{"formula": "MgGeAsP", "sg": "No. 24", "xc": "r2SCAN meta-GGA", "average distance from As to its 4 nearest neighbors [angstrom]": 2.511}
{"formula": "In5N2PSbAs", "sg": "No. 8", "xc": "r2SCAN meta-GGA", "average distance from As to its 4 nearest neighbors [angstrom]": 2.616, "average distance from Sb to its 4 nearest neighbors [angstrom]": 2.777}
{"formula": "InGa3AsN3", "sg": "No. 6", "xc": "r2SCAN meta-GGA", "average distance from As to its 4 nearest neighbors [angstrom]": 2.355, "average distance from N to its 4 nearest neighbors [angstrom]": 2.063}
{"formula": "Zn2Si2Sb3As", "sg": "No. 5", "xc": "r2SCAN meta-GGA", "average distance from As to its 4 nearest neighbors [angstrom]": 2.435, "average distance from Sb to its 4 nearest neighbors [angstrom]": 2.607}